Calculated properties

NbTa2Sc3C6 [No. 12] was studied in r2SCAN meta-GGA, where its density of states within about 0.4 eV of the Fermi energy equals 0.140 states/eV per atom.